First-principles data

Calculations on hole transport in monoclinic CaZnTi2O6 (calcium zinc titanium oxide) (C2/c, No. 15) with HSE06 with spin–orbit coupling yield a S at carrier concentration 1e+18 cm⁻³ and T = 900 K of 812 μV/K, a S at carrier concentration 1e+19 cm⁻³ and T = 900 K of 613 μV/K, a S at carrier concentration 1e+20 cm⁻³ and T = 900 K of 416 μV/K and a S at carrier concentration 1e+21 cm⁻³ and T = 900 K of 224 μV/K.

With HSE06 with spin–orbit coupling, we obtain for n-type conduction in antiperovskite rubidium auride oxide a S at carrier concentration 1e+18 cm⁻³ and T = 900 K of -421 μV/K, a S at carrier concentration 1e+19 cm⁻³ and T = 900 K of -422 μV/K, a S at carrier concentration 1e+20 cm⁻³ and T = 900 K of -236 μV/K and a S at carrier concentration 1e+21 cm⁻³ and T = 900 K of -84 μV/K.

Calculations on hole transport in tetragonal ZnInAlSe4 (zinc indium aluminum selenide) (I-4, No. 82) with HSE06 with spin–orbit coupling yield a S at carrier concentration 1e+18 cm⁻³ and T = 900 K of 719 μV/K, a S at carrier concentration 1e+19 cm⁻³ and T = 900 K of 522 μV/K, a S at carrier concentration 1e+20 cm⁻³ and T = 900 K of 329 μV/K and a S at carrier concentration 1e+21 cm⁻³ and T = 900 K of 163 μV/K.

With HSE06 with spin–orbit coupling, we obtain for hole transport in α-calcium pentafluoroaluminate (C2/c, No. 15) (remark: The holes are so heavy that they may hop rather than move in bands, which the calculation assumes) a S at carrier concentration 1e+18 cm⁻³ and T = 900 K of 881 μV/K, a S at carrier concentration 1e+19 cm⁻³ and T = 900 K of 683 μV/K, a S at carrier concentration 1e+20 cm⁻³ and T = 900 K of 484 μV/K and a S at carrier concentration 1e+21 cm⁻³ and T = 900 K of 287 μV/K.